* IrO$_2$ in P4$_2$/mnm, dissolved Fe, rich limits set by the pure elements or spontaneous vacancies, ignoring other compounds: optB86b-vdW on r2SCAN geometries (remark: the same calculation in r2SCAN missed its lab check; this route is in doubt) Ir-rich equilibrium activation enthalpy of diffusion via V_Ir, with its most stable site as the zero of energy 6.96 eV, activation energy for Ir-vacancy-mediated diffusion at equilibrium under O-rich conditions, referenced to the most stable site 4.12 eV